crystal	symmetry	system	method	remark	result
tetragonal Zr₄HfCN₄	No. 107	S_N (site 2 of 4), site fraction 1/20	hybrid DFT (HSE06)	-	density of states within about 0.4 eV of the Fermi level 0.235 states/eV per atom
tetragonal Al₃Fe₅B₂	No. 127	-	r2SCAN+rVV10	-	density of states within about 0.4 eV of the Fermi level 0.620 states/eV per atom; spin polarisation near the Fermi level -31.62 %; largest spin moment on one atom 1.653 μB
La4Ir3Ga	Pmm2	Pt substituting for Ir (site 2 of 3), 1 in 12	hybrid DFT (HSE06)	-	density of states within about 0.4 eV of the Fermi level 0.514 states/eV per atom
monoclinic Ag₃SbTe₄	No. 12	Po_Te (next to 4 Ag and 2 Sb), site fraction 1/12	DFT-PBEsol	-	density of states within about 0.4 eV of the Fermi level 0.430 states/eV per atom
cubic NiRh₇	No. 225	-	DFT (r2SCAN)	-	density of states within about 0.4 eV of the Fermi level 1.169 states/eV per atom; spin polarisation near the Fermi level -7.78 %; largest spin moment on one atom 1.140 μB
orthorhombic Sn₇Y₃	No. 65	neutral V_Sn (site 1 of 4), 30-atom supercell	DFT (r2SCAN)	-	density of states within about 0.4 eV of the Fermi level 0.364 states/eV per atom
monoclinic Ni₂ZrHf₂Si₃	No. 12	Ag_Ni (site 1 of 2), site fraction 1/12	hybrid DFT (HSE06)	-	density of states within about 0.4 eV of the Fermi level 0.344 states/eV per atom
tetragonal Sn₆Ru₄Y	No. 121	-	DFT (r2SCAN)	-	density of states within about 0.4 eV of the Fermi level 0.552 states/eV per atom
L10 AlMn	-	Fe_Al, site fraction 1/16	DFT-PBEsol	-	density of states within about 0.4 eV of the Fermi level 0.629 states/eV per atom; spin polarisation near the Fermi level -33.20 %; largest spin moment on one atom 2.337 μB
tetragonal CoRuCaSi₂	No. 119	-	r2SCAN+rVV10	-	density of states within about 0.4 eV of the Fermi level 0.474 states/eV per atom
tetragonal Ir₂TaTi	No. 123	-	DFT-PBEsol	-	density of states within about 0.4 eV of the Fermi level 0.642 states/eV per atom
hexagonal Bi₃Se₃O	No. 176	neutral V_Bi, 28-atom supercell	DFT (r2SCAN)	doubtful	density of states within about 0.4 eV of the Fermi level 0.168 states/eV per atom
monoclinic InMgSr₃	No. 15	-	DFT-PBEsol	-	density of states within about 0.4 eV of the Fermi level 0.747 states/eV per atom
trigonal SnVS₂Se₂	No. 164	Sb_Sn, site fraction 1/4	mBEEF	-	density of states within about 0.4 eV of the Fermi level 0.362 states/eV per atom; spin polarisation near the Fermi level 65.05 %; net spin moment of the cell 4.427 μB; largest spin moment on one atom 1.612 μB
triclinic Al₇Ag₄	No. 1	neutral V_Ag (site 4 of 4), 33-atom supercell	DFT (LDA)	-	density of states within about 0.4 eV of the Fermi level 0.332 states/eV per atom
HfNb2VC4	I4/mmm	neutral Nb-on-Hf antisite, 32-atom cell	DFT (LDA)	-	density of states within about 0.4 eV of the Fermi level 0.443 states/eV per atom
Sc3Zr3MnAs2	P31m	-	AM05	-	density of states within about 0.4 eV of the Fermi level 1.147 states/eV per atom
ScPd2Ag	P4/mmm	-	DFT (LDA)	doubtful: the average over energy may be far from the value at the Fermi level itself, and can even change the other way	density of states within about 0.4 eV of the Fermi level 0.582 states/eV per atom
orthorhombic Sn₄As₃Se	No. 65	-	DFT-PBEsol	-	density of states within about 0.4 eV of the Fermi level 0.446 states/eV per atom
orthorhombic MoRhO₅	No. 51	-	DFT (LDA)	-	density of states within about 0.4 eV of the Fermi level 0.379 states/eV per atom; largest spin moment on one atom 0.001 μB
tetragonal Ga₆Nd	No. 125	neutral V_Ga (5-fold site), 28-atom supercell	DFT-PBEsol	-	density of states within about 0.4 eV of the Fermi level 1.303 states/eV per atom; spin polarisation near the Fermi level 72.28 %; net spin moment of the cell 13.89 μB; largest spin moment on one atom 3.091 μB
hexagonal Al₂Pt₃Ca	No. 191	Sc_Ca, 25% Sc doping	HSEsol	doubtful	density of states within about 0.4 eV of the Fermi level 0.266 states/eV per atom
monoclinic TaZr₅N₆	No. 6	As_N (next to 1 Ta and 5 Zr), site fraction 1/12	DFT (r2SCAN)	-	density of states within about 0.4 eV of the Fermi level 0.324 states/eV per atom
orthorhombic AlCr₂VB₄	No. 47	Mn_Cr, site fraction 1/8	HISS	-	density of states within about 0.4 eV of the Fermi level 0.206 states/eV per atom